We ran r2SCAN on r2SCAN+rVV10 geometries on intact adsorbed SiMe3(NHSiMe3) on bare monoclinic HfO2(-111) (coverage 0.76 per nm²) (remark: at best metastable, as a reacted form is lower) and found that its shift of the vacuum level by the adsorbate (relative to the adsorbate-free surface) is -0.99 eV.
When intact adsorbed acetic acid on clean (100) surface of silicon with p(2×2) ordering of buckled dimers (0.85 nm⁻² coverage) is calculated with r2SCAN on r2SCAN+rVV10 geometries, the shift of the vacuum level by the adsorbate (relative to the adsorbate-free surface) is 0.03 eV.